DFT results

When the reaction O-SnMe3* + H2O → O-SnMe2(OH)* + CH4 (co-reactant's ligand exchange; following O-H* + SnMe4 → O-SnMe3* + CH4; the grafted Sn is bonded to one O of the surface) on hydroxylated rutile-SnO₂(110) carrying 4.7 terminal OH nm⁻² and 4.7 bridging OH nm⁻² (1.29 nm² simulation cell) is calculated with r2SCAN+rVV10 (remark: not checked against measurements; other bonds change too; sensitive to the slab's thickness), the energy of reaction between isolated reactants and isolated products is -1.05 eV, the reaction energy excluding product desorption (separated reactants to adsorbed products) is -1.26 eV and the desorption energy E_des (gaseous product) is 0.21 eV. We ran optB88-vdW//rev-vdW-DF2 on the reaction Rh(hfac)(CO)2* → Rh(CO)2* + hfac* on Rh(100) (hfac: hexafluoroacetylacetonate) (remark: this method puts whole depositions too far uphill) and found that its reaction energy with each species adsorbed separately is 0.10 eV. When dissociation of adsorbed AlCl₂F into AlClF* and Cl* on Al-terminated Ni₂Al₃(101̄1) is calculated with rev-vdW-DF2 (remark: this method puts whole depositions too far uphill), the reaction energy with each species adsorbed separately is 0.13 eV. We ran rev-vdW-DF2 on the reaction SiBrI* → SiBr* + I* on Sc/Si-terminated ScSi(010) (axes c < a < b) (remark: not checked against measurements; an adsorbate has partly split) and found that its reaction energy with each species adsorbed separately is -1.62 eV. When the reaction AlH(EtCp)* → AlH* + (EtCp)* on Al-terminated NiAl(100) is calculated with rev-vdW-DF2 (remark: this method puts whole depositions too far uphill; an adsorbate's ring lies on the surface, and has nearly left its metal), the reaction energy with each species adsorbed separately is -0.76 eV. When the reaction CH3* + H* → CH4(g) (recombinative desorption) at the two atoms of one dimer (Si-CH3 and Si-H) on 3C-SiC(001)-2×1, otherwise covered with H (1.52 nm² simulation cell) is calculated with r2SCAN+rVV10 (remark: not checked against measurements; other bonds change too), the reaction energy with products at infinite separation is 2.83 eV, the reaction energy ΔE before by-product desorption, products adsorbed is 2.65 eV and the desorption energy E_des (gaseous product) is 0.18 eV. When SiH₂Br₂* → SiH₂Br* + Br* on the Si/Ti-terminated C54-TiSi₂(131) surface (lattice parameters a < b < c) is calculated with r2SCAN+rVV10//rev-vdW-DF2 (remark: not checked against measurements; an adsorbate has partly split), the reaction energy with each species adsorbed separately is -1.12 eV. When the reaction Al-O + CH3OH → Al-OCH3 + H-O of one molecule with one Al-O bond in glassy LaAlO₃ (at one 1.78 Å bond picked for a low transition state and for a low product, with the attacked Al bonded to 4 O, and the leaving O to 3 Al and 1 La at angles of 91°, 92° and 175° to the bond) is calculated with rev-vdW-DF2 on r2SCAN+rVV10 geometries (remark: the same calculation in r2SCAN+rVV10 missed its lab check on reaction energies; a learned potential made the glass; other bonds change too; the search is unsure in glasses with a metal; the attacked bond doesn't fully break), the ΔEr with respect to the isolated gas molecule and the empty glass host (exothermic if < 0) is -0.32 eV. When the reaction Ge-Se + CH3OH → Ge-OCH3 + H-Se of one molecule with one Ge-Se bond in glassy GeSe (minimum over the sampled bonds of this type) is calculated with r2SCAN on r2SCAN+rVV10 geometries (remark: the same calculation in r2SCAN+rVV10 missed its lab check on reaction energies; a learned potential made the glass), the ΔEr with respect to the isolated gas molecule and the empty glass host (exothermic if < 0) is 0.81 eV. When the reaction AlMe* → Al* + Me* (further dissociation; following AlMe3 → AlMe2* + Me* and then AlMe2* → AlMe* + Me*; the grafted Al is bonded to four W of the surface) on clean (110) surface of W (1.13 nm² simulation cell) is calculated with rev-vdW-DF2//r2SCAN+rVV10 (remark: not checked against measurements), the reaction energy (negative = exothermic) is 0.58 eV and the reaction energy into the product at the optimal site identified is 0.07 eV. When the ligand transfer F* + TiCl4 → Cl* + TiFCl3, which hands Cl to a top Sn atom (originally bonded to 6 F; already with 1 Cl in place of as many F) on SnF₄(001) slab (in-plane supercell area: 1.65 nm2) is calculated with rev-vdW-DF2//r2SCAN+rVV10 (remark: not checked against measurements; the product has a lower form), the E_rxn, isolated reactants to isolated products is 0.92 eV and the desorption energy of the product molecule is 0.88 eV. When the elementary step cyclo[C(CH)CCCHCH(O)]* → cyclo[C(CH)CCCCH(O)]* + H* on the Ir(100) surface is calculated with rev-vdW-DF2 (remark: not checked against measurements), the reaction energy with each species adsorbed separately is 0.39 eV.